DFT results

Q: What does PBEsol give for fluorite HfO2?
A: The calculated Eg is 3.78 eV.
In experiments on HfO2 (phase not stated), the band gap is 5.8 eV (approximate value).

Task: estimate the r2SCAN result for CsTaS3 (P63mc) ((0001) biaxial strain, ε = -1%).
Answer: atomic volume 28.2 A^3/atom

Task: estimate the PET-MAD-S 1.6 (machine-learned potential) result for ordered AlAs0.8Sb0.2 (I-4m2) ((001) biaxial strain, ε = -1%).
Answer: atomic volume 23.9 A^3/atom

Q: What does PBE give for ordered Hg0.5Cd0.5Te (R-3m)?
A: The DOS within ~0.2 eV of EF is 0.518 states/eV per atom and the mean Fermi velocity ⟨vF⟩ is 6.480 10⁵ m/s.

Task: estimate the PBE result for Mg4Ge2SnSiN8 (P1).
Answer: longest N bond length in the first coordination shell 2.177 Å

Task: estimate the PBEsol+D3(BJ)-ATM result for LiOH (P4/nmm) (-0.8% uniaxial strain along [110]).
Answer: strain-induced change in total energy 0.132 meV atom⁻¹ and uniaxial stress (tension positive) -0.642 GPa

Q: What does PBE give for CaSnO3 (Pm-3m) (on the lattice of CaTiO3) (remark: doubtful)?
A: The hole effective mass (harmonic mean over directions) is 0.964 m0.

Q: What does PBEsol give for MoSi2-type TaNi2 (pressure: 5 GPa)?
A: The DOS within ~0.2 eV of EF is 0.439 states/eV per atom and the mean Fermi velocity ⟨vF⟩ is 4.195 10⁵ m/s.